gas-phase abstraction Hf(N(CH3)2)3Cp + CH3 → Hf(CH3NCH2)(N(CH3)2)2Cp + CH4; PBE0-D3(BJ)//ωB97X-D3(BJ) (remark: the same calculation in ωB97M-V missed its lab check on transition metals' reaction enthalpies); reaction enthalpy at 298 K: -70.4 kJ/mol
bimolecular gas-phase abstraction step GeH3 + GeCl2 → GeH3Cl + GeCl; CCSD(T)//ωB97X-D3(BJ); reaction enthalpy at 298 K: -5.7 kJ/mol